(110)-oriented Ag2CdS2Se2Si surface (Fmm2, orthorhombic), 14.1 Å thick film; HSE06; computed minimum direct band gap 1.540 eV
(10-10)-oriented CO2Zr6 surface (P-31m, trigonal), 9.7 Å thick film; LDA (remark: doubtful: it includes the strain energy of another functional's geometry); E_surf 1.87 J/m²
MnTe4Ti (P-3m1, trigonal), P-on-Te substitution (PTe) (next to 3 Ti), 1 out of 16; PBEsol+DMFT; max. long-lived d moment (PM state) 3.119 Bohr magnetons; largest instantaneous d-shell moment m_inst 3.348 Bohr magnetons
ordered AlP0.8Sb0.2 (R3m, rhombohedral); GW (G0W0 from r2SCAN); computed maximum gap around the Fermi energy 0.744 eV; computed energy gap between occupied and unoccupied states 0.744 eV